Calculated properties

formula, case, functional, a-axis length [angstrom], c-axis length [angstrom], mass per unit volume [g/cc], average nearest-neighbor distance [angstrom], shortest center-to-vertex distance in the Co coordination polyhedron [angstrom], longest Co–X distance (X = first-shell neighbor) [angstrom], measured
HT-lithium cobaltate, +0.75% equibiaxial strain in (0001), GGA-PBEsol, 2.836, 13.73, 5.098, 1.958, 1.913, 1.913, "unstrained LiCoO2 (hexagonal layered, R-3m): a = 2.805, c = 14.06 Å; unstrained LiCoO2 (layered rhombohedral, R-3m): density = 5.05 g/cm³"